First-principles data

F-terminated Si(111) (one F per top-layer Si atom), surface Si atom (bonded to 3 Si, and to Cl of the adsorbate; 1.6 Å below the adsorbate-free surface's top heavy atom) beside reacted HfCl4 (split into Cl3FHf (with F from the slab, on F) and Cl (on Si)), coverage 0.87 per nm²
functional: r2SCAN ΔSCF on r2SCAN+rVV10 geometries
remark: its lab check passed, but had no case like this; an idealized termination; other products may be lower
Si 2p3/2 binding energy (referenced to the vacuum level of the adsorbate-free surface, calibrated to one measured line): 106.74 eV
Si 2p3/2 binding energy shift relative to the substrate peak: 0.76 eV
initial-state contribution to the Si 2p3/2 core-level shift relative to the substrate peak: 0.51 eV
relaxation contribution to the Si 2p3/2 chemical shift with respect to the substrate peak: 0.25 eV